PBEsol predicts that ordered MnNi6In0.5Ga0.5 (I4/mmm) has a formation energy of -0.14 eV/atom.
SOGGA gives AlCsSe2 (C2/c) (remark: doubtful: it includes the strain energy of another functional's geometry) a formation energy of -1.10 eV/atom.
r2SCAN+D3(BJ) predicts that Ta2Nb4CN5 (P-6m2) has a density of states within about 0.4 eV of the Fermi level of 0.275 states/eV per atom.
PBEsol predicts that a neutral Ir-on-Cu antisite (Ir_Cu) in CuIr3 (P4/mmm) (32-atom supercell) has a density of states within about 0.4 eV of the Fermi level of 0.869 states/eV per atom.
HSE06 predicts that IrRhPd (P-3m1) has a density of states within about 0.2 eV of the Fermi level of 0.945 states/eV per atom.
MACE-MPA-0 (machine-learned potential) gives Ca6Sn2O (P-3m1) a volume of 26.6 Å³/atom.
r2SCAN+rVV10 gives a RuSi2Sr(100) slab (P21/m) (t_film = 9.0 Å) a work function of 2.40 eV.
r2SCAN gives the neutral Al self-interstitial (Al_i) in AlHf2N (R-3m) (28-atom host supercell, chemical potentials taken from the elemental phases) a formation energy of 2.35 eV.